Calculated properties

Q: What does DFT-r2SCAN give for a two-dimensional crystal of WNb₃Se₈ (Cm, monoclinic) (2 layers)?
A: The work function Φ is 5.62 eV.

Task: estimate the DFT-HSE06 result for a film, in (001) orientation, of Ni₃P (about 10 Å thick).
Answer: work function Φ 4.24 eV

Q: What does BEEF-vdW give for the (101) surface of Sc5AuAl4 (P4/mmm) (9.9 Å film)?
A: The work function Φ is 3.78 eV.

Q: What does r2SCAN+D3(BJ)+SOC give for Cu₂CeSi₂(1 0 0) (I4/mmm, tetragonal) (8.1 Å film)?
A: The work function Φ is 3.91 eV.

Q: What does DFT-r2SCAN give for Ni₈PtCo₄(1 1 0) (C2/m, monoclinic) (9.6 Å film)?
A: The work function Φ is 4.47 eV.

Task: estimate the DFT-PBEsol result for RhSr₂(1 1 0) (Fm3̄m, cubic) (10.2 Å film).
Answer: work function Φ 2.84 eV

Task: estimate the DFT-PBEsol result for the (100) surface of La2RhAl4Ge2 (I4/mmm) (6.4 Å film).
Answer: work function Φ 3.75 eV

Task: estimate the MS-B86bl result for the (100) surface of Ti2NbVO8 (Imm2) (9.8 Å film).
Answer: work function Φ 4.59 eV

Task: estimate the vdW-DF-cx result for AlCuPtMn(1 1 0) (F4̄3m, cubic) (6.4 Å film).
Answer: work function Φ 4.54 eV

Q: What does SOGGA give for PtCoZr₄(1 0 0) (I422, tetragonal) (9.7 Å film)?
A: The work function Φ is 2.87 eV.

Task: estimate the DFT-PBEsol result for lacunar spinel GaTi₄S₈(0 0 1) (14.8 Å film).
Answer: work function Φ 4.84 eV

Q: What does DFT-PBEsol give for Rh₂YB₂C(1 0 0) (I4/mmm, tetragonal) (9.4 Å film)?
A: The work function Φ is 4.34 eV.

Task: estimate the r2SCAN+SOC result for GaZnZr₄(1 0 1) (P4/mcc, tetragonal) (6.1 Å film).
Answer: work function Φ 3.62 eV

Q: What does DFT-r2SCAN give for the (100) surface of AgIn4 (I4/m) (3.4 Å film)?
A: The work function Φ is 4.09 eV.

Task: estimate the r2SCAN+rVV10 result for NiSc₂As(0 1 0) (Amm2, orthorhombic) (3.7 Å film).
Answer: work function Φ 3.42 eV

Q: What does DFT-r2SCAN give for a (001) film of VW (about 9 Å thick ({110} on the underlying cubic axes), with Cr for the outermost V)?
A: The work function Φ is 4.76 eV.

Q: What does r2SCAN+rVV10 give for AlCo₃Mn₂(0 1 0) (Cmmm, orthorhombic) (11.9 Å film)?
A: The work function Φ is 4.79 eV.

Task: estimate the HSE12 result for the (10-10) surface of TiTaAl (P63/mmc) (3.9 Å film).
Answer: work function Φ 3.86 eV

Q: What does DFT-HSE06 give for a film, in (100) orientation, of Zn₄PdPt (about 8 Å thick (on the ordered crystal's own axes), with Mg for the outermost Zn)?
A: The work function Φ is 3.08 eV.

Task: estimate the vdW-DF2 result for the (100) surface of LaIrGe2Si (I4mm) (6.6 Å film).
Answer: work function Φ 3.95 eV

Task: estimate the BEEF-vdW result for the (100) surface of Hf5C4N (C2/m) (18.7 Å film).
Answer: work function Φ 4.32 eV

Q: What does optB86b-vdW give for Fe₃As(101̄0) (P6₃/mmc, hexagonal) (13.0 Å film)?
A: The work function Φ is 4.71 eV.

Task: estimate the vdW-DF3-opt2 result for Pt₄B(0001) (R3̄m, rhombohedral) (15.8 Å film).
Answer: work function Φ 5.76 eV

Q: What does DFT-PBEsol give for the neutral selenium vacancy (site 2 of 2) in a sheet of Zr₃S₂Se₄ (27-atom cell)?
A: The work function Φ is 5.02 eV.